DFT results

compound, symmetry, case, theory, "refractive index at 589 nm, if that lies below the direct gap with spin-orbit coupling", "birefringence at 589 nm, if that lies below the direct gap with spin-orbit coupling"
YBi₂O₄Cl, P4/mmm, "gap: HSE06, wavelength: 589, thickness: 500", "PBE with spin-orbit coupling, by independent particles and with the shift to HSE06's gap, at 589 nm", 2.43, 0.132